DFT results

| Formula | System | Functional | new Pt–H bond length in the first product [angstrom] | Mayer bond order between the newly bonded Pt and H atoms in the first product | Hirshfeld partial charge on the Pt atom of the first product [e] | Distance between the newly bonded H and C atoms in the second product [angstrom] | BO_Mayer(H–C) of the new bond in product 2 |
|---|---|---|---|---|---|---|---|
| the gas-phase protolysis PtH(CH3)(cod) + H2 → PtH2(cod) + CH4 | cod: 1,5-cyclooctadiene | ωB97X-D3(BJ) | 1.59 | 0.91 | 0.17 | 1.10 | 1.00 |